ordered CdSn0.5Ge0.5N2 in Pmn21; r2SCAN meta-GGA; shear modulus 59 GPa; Young's modulus 156 GPa
Hf2N4Zr in Cmcm; r2SCAN+rVV10; shear modulus 143 GPa; Young's modulus 361 GPa